Simulation summary

Ba₂MnMoO₆ in Fm3̄m, substitutional nitrogen on the oxygen site (N_O), with 16.7% nitrogen; DFT (PBEsol); cell spin magnetic moment: 3.944 μB; maximum local spin moment: 3.405 μB